{"compound": "Ba2HfO4", "space_group": "No. 139", "method": "HSE06@PBE", "theoretical lowest direct bandgap [eV]": 5.196}
{"compound": "CO2 (carbon dioxide)", "space_group": "No. 136", "system": "at a pressure of 2 GPa", "method": "HSE06+D3", "remark": "doubtful: two programs disagree under rVV10", "ΔV/V [%]": -15.22}